Computed values

| compound | system | theory | remark | result |
|---|---|---|---|---|
| clean tungsten (110) surface | reaction Ru(EtCp)2 → C14H17Ru* + H* (by C-H scission; Ru(EtCp)2 = bis(ethylcyclopentadienyl)ruthenium) at a full inhibitor layer of butanal (bound by butanal → C4H7O* + ½ H2; 4.0 per nm²), less one molecule per cell,, 1.48 nm² supercell, gas pressure 10 Pa | transition-state theory on optB88-vdW//r2SCAN+rVV10 | not checked against measurements; assumes that the H is carried off; with estimated vibrations | log10 of the net rate per site in s⁻¹, ignoring competing reactions (150 °C) 3.7; log10 of the net rate per site in s⁻¹, ignoring competing reactions (250 °C) 2.8; log10 of the net rate per site in s⁻¹, ignoring competing reactions (350 °C) 2.1 |
| subsurface interstitial S under the Si-terminated CoSi2(111) surface | 2.0 S atoms/nm², most stable site 2.58 to 5.16 Å deep | r2SCAN+rVV10 on rescaled rev-vdW-DF2 geometries | the same calculation in rev-vdW-DF2 missed its lab check on pure metals; the thin clean slab is slightly more stable with its upper planes slid; metastable, as a structure with a displaced host atom lies over 1 eV lower | absorption energy (S taken from gaseous H2S minus H2, negative if exothermic) 3.66 eV; energy relative to S on the surface 4.79 eV |